{"formula": "O-vacancy defect near the interface of an amorphous La₂O₃ film on amorphous SiO₂", "case": "0.1 Å into the amorphous SiO2 from interface 2, at a site bonded to 2 La + 1 Si", "xc": "HSE06", "remark": "one site in one model; a metastable level; not converged with the cell's size; this method missed its lab check", "optical (vertical) transition level ε_opt(+1→0) with respect to the valence band maximum of amorphous La₂O₃ [eV]": 4.15, "relaxation energy after the vertical transition from charge +1 to 0 [eV]": 1.53, "optical (vertical) transition level ε_opt(0→+1) with respect to the valence band maximum of amorphous La₂O₃ [eV]": 1.05, "relaxation energy after the vertical transition from charge 0 to +1 [eV]": 1.57, "configuration coordinate displacement ΔQ for the +1/0 transition [amu^½ Å]": 5.2}